1. BaCd₂O₃ (Immm, orthorhombic): MACE-MPA-0 (machine-learned potential) bulk modulus 93 GPa